Within DFT (LDA), a lead atom occupying a tin lattice site (PbSn) in TaSn2S4Se2 [P-3m1] (1 in 8) (remark: doubtful: it includes the strain energy of another functional's geometry) is found to have a substitutional energy of 1.28 eV.
Within DFT-PBEsol, an aluminum atom occupying a silicon lattice site (AlSi) (site 5 of 5) in W3Si5C8 [Cm] (1 in 10) is found to have a substitutional energy of 0.43 eV.
Within DFT-r2SCAN, a gold atom occupying a palladium lattice site (AuPd) in ScPtPdNi [Pmmm] (1 in 8) is found to have a substitutional energy of 0.19 eV.
An aluminum atom occupying a titanium lattice site (AlTi) in ZrTiSeTe3 [Pm] (1 in 4) was studied in PET-OMAD-S (machine-learned potential) (remark: doubtful: it includes the strain energy of another functional's geometry), where its substitutional energy equals 1.63 eV.
Within DFT-HSE06, a ruthenium atom occupying a zinc lattice site (RuZn) in zinc-blende ZnTe (1 in 16) (remark: doubtful: it includes the strain energy of another functional's geometry) is found to have a substitutional energy of 2.78 eV.
An indium atom occupying a silicon lattice site (InSi) in La3CuAl3Si2 [P31m] (1 in 6) was studied in SOGGA, where its substitutional energy equals 0.92 eV.
Pb substituting for In in InGa5P3As3 [P3m1] (1 in 4) was studied in DFT-r2SCAN, where its substitutional energy equals 1.66 eV.
Within DFT-PBEsol, Sb substituting for Ge (5-fold site) in LaNiGe3 [I4mm] (1 in 15) is found to have a substitutional energy of 0.66 eV.